Calculated properties

## triclinic CaGe₂O₅, C incorporated on the O sublattice (site 1 of 5), 1 out of 20
r2SCAN+D3(BJ) results
total magnetic moment per cell: 2 μ_B
max. atomic spin moment m_s: 1.135 μ_B

## TiMoAl₄, (001)-oriented slab, ~12 Å thick ({001} of the parent tetragonal lattice)
MS1 results
vacuum work function: 4.25 eV

## MgZr2Ir3 [P4/mmm], Ru substituting for Ir (next to 6 Ir, 4 Mg and 4 Zr), 1 in 12
optB88-vdW results
DOS near E_F (about ±0.4 eV): 0.507 states/eV per atom

## K2AgAuTe2 [P-6m2]
r2SCAN+D4+SOC results
remark: doubtful: the gap is so narrow that the bands may be crossed or inverted
theoretical smallest valence-to-conduction band gap at the same k-point: 0.148 eV

## Mn₅B₃ [Fmmm, No. 69], P incorporated on the B sublattice (10-fold site), 1 out of 12
optPBE-vdW results
DOS near E_F (about ±0.4 eV): 0.867 states/eV per atom
spin polarization near the Fermi level: 23.27 %
total magnetic moment per cell: 25.95 μ_B
max. atomic spin moment m_s: 1.404 μ_B

## Pb3Zn2S5 [C2/m]
DFT (r2SCAN) results
theoretical E_g: 0.88 eV

## Ca₃La₂ [R-3m, No. 166]
DFT (r2SCAN) results
theoretical E_g: 0.00 eV

## Zr₄GaSnC₂ [P-6m2, No. 187]
PET-OMAD-S (machine-learned potential) results
Voigt–Reuss–Hill shear modulus: 78.76 GPa
Hill Young's modulus E_H: 194.7 GPa
elastic stiffness constant C11: 227.2 GPa
elastic stiffness constant C12: 70.98 GPa
elastic stiffness constant C13: 73.16 GPa
elastic stiffness constant C33: 216.6 GPa

## PtPd₁₄Cu [Amm2, No. 38], neutral O at an interstitial site, supercell of 48 atoms
r2SCAN+rVV10 results
DOS near E_F (about ±0.4 eV): 1.500 states/eV per atom

## YScO2 [R-3m], neutral Sc vacancy, 28-atom cell, from the pure elements
MS-B86bl results
remark: doubtful: it includes the strain energy of another functional's geometry
formation energy: 2.50 eV

## ordered Si₃.₅Ge₁.₅C₂ [R3, No. 146], neutral Si vacancy (next to 3 C), 42-atom supercell, elemental reference states
hybrid DFT (HSE06) results
remark: doubtful: it includes the strain energy of another functional's geometry
formation energy: 3.02 eV

## Mg3TiNi4 [P4/mmm]
DFT (PBEsol) results
lowest zone-centre optic mode frequency (negative when imaginary): 87.83 1/cm

## ScV₄Ru₅ [P4/mmm, No. 123], (110) surface, 4.2 Å thick layer
hybrid DFT (HSE06) results
DOS near E_F (about ±0.2 eV): 0.618 states/eV per atom

## HfCuSi₂ [P4/nmm, No. 129]
DFT (PBEsol) results
DOS near E_F (about ±0.2 eV): 0.405 states/eV per atom

## SrMg₇Al₅ [Cm, No. 8], neutral antisite Mg on the Al sublattice (12-fold site), 26-atom supercell, elemental reference states
DFT (r2SCAN) results
formation energy: 0.01 eV

## SnSi2Ge3 [P-4m2], C substituting for Ge (site 2 of 4), 1 in 12
r2SCAN+SOC results
substitutional energy: 1.90 eV